Simulation summary

At the DFT-r2SCAN level, TiPd5 [Cmmm] shows a lowest optical phonon at the zone centre (negative if imaginary) of 118.2 cm⁻¹.
At the DFT-PBEsol level, Rb2NbSeCl5 [I4mm] (external pressure of 4 GPa) shows a lowest optical phonon at the zone centre (negative if imaginary) of 44.22 cm⁻¹.
At the DFT-r2SCAN level, TiSn2O6 [P-31m] shows a lowest optical phonon at the zone centre (negative if imaginary) of 83.86 cm⁻¹, a mean electronic relative permittivity of 5.305, a long-wavelength refractive index (mean over directions) of 2.303 and a birefringence (extraordinary less ordinary index) of -0.017.
According to DFT-r2SCAN, Ge6SiC [R3m] (+0.5% uniaxial strain along [0001]) has a lowest optical phonon at the zone centre (negative if imaginary) of 59.80 cm⁻¹.
At the rev-vdW-DF2 level, Sn3Se4Te2 [P-3m1] shows a lowest optical phonon at the zone centre (negative if imaginary) of 19.00 cm⁻¹.
At the GFN1-xTB (tight binding) level, GeBi4Te7 [P-3m1] (uniaxially strained by -1.6% along [11-20]) shows a lowest optical phonon at the zone centre (negative if imaginary) of -151.9 cm⁻¹.
At the DFT-PBEsol level, RuCuBi2O6 [R3] (external pressure of 2 GPa) (remark: not the ground state) shows a lowest optical phonon at the zone centre (negative if imaginary) of 89.56 cm⁻¹.
At the DFT-PBEsol level, La2CuAl3 [Cm] shows a lowest optical phonon at the zone centre (negative if imaginary) of 72.69 cm⁻¹.
At the PET-OMAD-S (machine-learned potential) level, Mg2In3AlO8 [R-3m] shows a lowest optical phonon at the zone centre (negative if imaginary) of 84.52 cm⁻¹, a mean lattice thermal conductivity at 300 K of 15.90 W/(m K), a lattice thermal conductivity across the c axis at 300 K of 15.51 W/(m K), a lattice thermal conductivity along the c axis at 300 K of 16.68 W/(m K) and a mean lattice thermal conductivity at 300 K with a single isotope of each element of 15.97 W/(m K).
According to DFT-HSE06, MgHg2Te3 [Imm2] has a lowest optical phonon at the zone centre (negative if imaginary) of 25.11 cm⁻¹.
At the DFT-HSE06 level, SrPdP [I4_1md] shows a lowest optical phonon at the zone centre (negative if imaginary) of 92.98 cm⁻¹.
At the DFT-PBEsol level, A15 Nb3Rh (-2% (111) biaxial strain) shows a lowest optical phonon at the zone centre (negative if imaginary) of 105.8 cm⁻¹.
At the DFT-PBEsol level, Mg3PtZn2 [P4/mmm] shows a lowest optical phonon at the zone centre (negative if imaginary) of 90.22 cm⁻¹.
According to DFT (LDA), α-SnSe [Pnma] (-1.6% uniaxial strain along [100]) has a lowest optical phonon at the zone centre (negative if imaginary) of 36.43 cm⁻¹.
At the DFT-r2SCAN level, Mg2HfTiO6 [R3] (uniaxially strained by +1.5% along [0001]) shows a lowest optical phonon at the zone centre (negative if imaginary) of 189.6 cm⁻¹, a mean electronic relative permittivity of 4.320, a long-wavelength refractive index (mean over directions) of 2.078 and a birefringence (extraordinary less ordinary index) of -0.039.
According to PET-OMat-S (machine-learned potential), Al2NP [P3m1] (-0.8% (11-20) biaxial strain) has a lowest optical phonon at the zone centre (negative if imaginary) of 143.8 cm⁻¹.